First-principles data

[PBE+D3(BJ)] InGaSSe, sheet, two layers, parallel, Se over a hollow: ionization potential = 5.84 eV
[RPBE] ordered W₀.₅Mo₀.₅Ni₃ [No. 187]: formation energy = -0.03 eV/atom
[DFT-LDA] Mn₂Cu₂Cd₂AlIn [No. 99], superlattice with 1/1 periodicity: calculated band gap = 0.00 eV
[DFT-LDA] PdBr₂ (palladium(II) bromide) [No. 15] (remark: doubtful: it includes the strain energy of another functional's geometry): formation energy = -0.54 eV/atom [observed: PdBr2 (P21/c): formation enthalpy -104.2 kJ/mol (298 K)]
[PBE+D3(BJ)] MoSSe, two-dimensional (2D) nanosheet, bilayer, 180° twist, S on top of Se: lattice constant a = 3.213 Å, mean distance to the nearest neighbour = 2.446 Å, height between the outermost atoms = 10.04 Å, spacing of the two layers' centres = 6.790 Å
[SCAN] Ni₆FePt [No. 225], superlattice with 1/1 periodicity: density of states within about 0.4 eV of the Fermi level = 0.758 states/eV per atom, spin polarisation near the Fermi level = -57.92 %, largest spin moment on one atom = 3.264 μB
[rev-vdW-DF2] B₂CTe, two-dimensional (2D) nanosheet, bilayer, 180° twist, B on top of Te: density of states within about 0.2 eV of the Fermi level = 0.251 states/eV per atom, binding energy of the two layers = 0.597 J/m²
[DFT-LDA] face-centered cubic tin (remark: doubtful): density of states within about 0.4 eV of the Fermi level = 0.543 states/eV per atom
[DFT (PBEsol)] Cd2SeTe [P-4m2]: lattice constant a = 4.444 Å, lattice constant c = 6.249 Å, density = 5.805 g/cm³, mean distance to the nearest neighbour = 2.687 Å, mean distance from Cd to its 4 nearest neighbours = 2.717 Å
[DFT (PBEsol)] Fe₂MnCoPd₂Ni₂ [No. 47], superlattice with 2/2 periodicity: magnetic moment = 1.50 μB/atom
[DFT-LDA] Sn2Ge2SSeTe2 [Pm], 2 + 2 superlattice (remark: doubtful: it includes the strain energy of another functional's geometry): formation energy = -0.21 eV/atom
[DFT-LDA] CdCl₂ (cadmium chloride), two-dimensional (2D) nanosheet, double layer, interlayer rotation 180°, Cl–Cl eclipsed across the interface: binding energy of the two layers = 0.052 J/m²
[PBE+D3(BJ)] WS2, sheet, two layers, turned 180°, S over W: ionization potential = 5.25 eV
[DFT-LDA] Ti2Te2P, sheet, two layers, parallel, Te over Te: density of states within about 0.2 eV of the Fermi level = 0.476 states/eV per atom
[DFT (PBEsol)] BaLaAl₂Si₂ [No. 183], superlattice with 1/1 periodicity: volume = 25.2 Å³/atom
[DFT (PBE)] Hg2SiGeN4 [P3m1], 1 + 1 superlattice (remark: doubtful: it includes the strain energy of another functional's geometry): formation energy = 0.49 eV/atom